r2SCAN on r2SCAN+rVV10 geometries predicts that the adsorbed product of the step Pt(MeCp)Me3 → Pt(MeCp)Me2* + Me* on bare Rh(111) (coverage 1.01 per nm²) (remark: the product may have lower forms) has a work function with the adsorbate of 3.85 eV. r2SCAN on r2SCAN+rVV10 geometries gives reacted SiBr4 (split into Br3Si (on Ti) and Br (on Ti)) on clean TiN(100) (coverage 0.86 per nm²) (remark: other products may be lower) a work function with the adsorbate of 4.46 eV. r2SCAN on r2SCAN+rVV10 geometries gives intact adsorbed GaEt3 on Ru(0001) surface with a monolayer of hydrogen adsorbed at fcc hollow sites (coverage 0.99 per nm²) a work function with the adsorbate of 4.92 eV. r2SCAN on r2SCAN+rVV10 geometries gives intact adsorbed SiMe3(NHSiMe3) on bare Pnma-NiSi(010) (shortest cell edge along b) (coverage 0.44 per nm²) (remark: the thin slab distorts; the surface is metastable, as it has a lower form; at best metastable, as a reacted form is lower) a work function with the adsorbate of 3.76 eV. r2SCAN on r2SCAN+rVV10 geometries predicts that intact adsorbed acetylacetone (enol) on bare Ta(110) (coverage 0.81 per nm²) has a work function with the adsorbate of 3.86 eV. r2SCAN on r2SCAN+rVV10 geometries predicts that intact adsorbed Co2(CO)8 on uncovered (111) face of copper (coverage 1.14 per nm²) (remark: at best metastable, as a reacted form is lower) has a work function with the adsorbate of 5.22 eV. r2SCAN on r2SCAN+rVV10 geometries predicts that intact adsorbed ZnEt2 on bare cubic TaN(100), distorted (coverage 0.65 per nm²) (remark: the thin slab distorts; the surface is metastable, as it has a lower form) has a work function with the adsorbate of 2.99 eV. r2SCAN on r2SCAN+rVV10 geometries predicts that intact adsorbed COS on bare C54-TiSi2(001) (coverage 0.64 per nm²) (remark: the thin slab distorts; the surface is metastable, as it has a lower form; partly dissociated, with a bond stretched by over 18%) has a work function with the adsorbate of 4.06 eV. r2SCAN on r2SCAN+rVV10 geometries predicts that the adsorbed product of the step ZnEt* → Zn* + Et* (earlier: ZnEt2 dissociates at its bond to Et) on uncovered (110) face of tungsten (coverage 0.88 per nm²) (remark: the product may have lower forms) has a work function with the adsorbate of 3.66 eV. r2SCAN on r2SCAN+rVV10 geometries gives intact adsorbed SiH3(NEt2) on Ir(111)-(2×2)-O (θ = 1/4, fcc sites) (coverage 0.98 per nm²) (remark: at best metastable, as a reacted form is lower) a work function with the adsorbate of 4.46 eV.